First-principles data

Ba₂Au₃AgGa₄ intermetallic [C222] / DFT-r2SCAN / electronic DOS in a window of about ±0.4 eV centered on the Fermi energy 0.512 states/eV per atom
Mg3IrAu2 [P4/mmm] / BEEF-vdW / electronic DOS in a window of about ±0.4 eV centered on the Fermi energy 0.309 states/eV per atom
Sc₄ZrN₅ (scandium zirconium nitride) [Immm] / PET-MAD-S 1.6 (machine-learned potential) / lowest ω_opt(Γ) (< 0 if imaginary) 158.3 cm⁻¹
Sr2CuP2O8 [C2/m] / optB88-vdW (remark: not the ground state) / net magnetic moment μ 0.02 μB per atom
Rb₂VCl₃F [Immm], (100) slab, d_slab = 4.2 Å / HISS (remark: not the ground state) / E_vac − E_CBM 1.16 eV
Nb₂CSSe, neutral niobium vacancy (6-fold site) in a sheet, 35-atom host supercell, chemical potentials taken from the elemental phases / PET-OMAD-S (machine-learned potential) / formation energy 5.81 eV
TaTe₄Cl [C2/c] / rev-vdW-DF2 / heat of formation -0.40 eV per atom
MgRhSi₂ (magnesium rhodium silicide) [Cmcm] / DFT (LDA) / electronic DOS in a window of about ±0.2 eV centered on the Fermi energy 0.292 states/eV per atom
MoRu₃Al₂ intermetallic [P4/mmm], zinc-on-aluminum substitution, 1/8 substitution / r²SCAN+rVV10 / energy of substitution 1.64 eV
MgHfZrZn intermetallic [P4mm], (110) slab, d_slab = 4.4 Å / r²SCAN+SOC / electronic DOS in a window of about ±0.2 eV centered on the Fermi energy 1.155 states/eV per atom
SrPdNiGa5 [Imm2], (100) surface, 10.0 Å film / BEEF-vdW / theoretical band-gap energy 0.00 eV
BeHg2Te3 [P3m1], neutral Hg vacancy (site 1 of 4), 36-atom cell / DFT-r2SCAN (remark: doubtful: the moment doesn't fit the electron count, so bands are partly filled on this k-mesh) / M_tot per cell 0.513 μ_B / max. atomic spin moment m_s 0.048 μ_B
Ti₂Cr₂AlC₃ (titanium chromium aluminum carbide) [P6₃/mmc], hafnium-on-titanium substitution, doped with 25% hafnium / DFT-HSE06 / electronic DOS in a window of about ±0.4 eV centered on the Fermi energy 0.180 states/eV per atom / spin polarization near the Fermi level -0.41 % / M_tot per cell 9.48 μ_B / max. atomic spin moment m_s 2.394 μ_B
cubic titanium trialuminide, (111) slab, d_slab = 9.1 Å / MS-PBEl / electronic DOS in a window of about ±0.2 eV centered on the Fermi energy 0.360 states/eV per atom
LiTl4F5 [I4/m], O substituting for F (2-fold site), 1 in 15 / SevenNet-l3i5 (machine-learned potential) / energy of substitution 3.06 eV
Ti₅WRu₆ intermetallic [Immm], (001) slab, d_slab = 6.5 Å / DFT-PBEsol (remark: doubtful) / electronic DOS in a window of about ±0.2 eV centered on the Fermi energy 0.788 states/eV per atom